Computed values

1. AlN, Be-Be pair (Be_Al–Be_Al), charge -1, spin 1/2, about Cs symmetry, nucleus: N with 1 Be at 1.77 Å and 2 Al at 1.88 Å, with the most spin: HSE06 ¹⁴N principal hyperfine coupling constant (smallest in magnitude) -14.0 MHz, ¹⁴N HFC principal value Aii (second largest in magnitude) -14.2 MHz, largest-magnitude principal component of the nitrogen-14 hyperfine interaction 92.6 MHz, core polarisation term of the ¹⁴N isotropic HFCC -35.3 MHz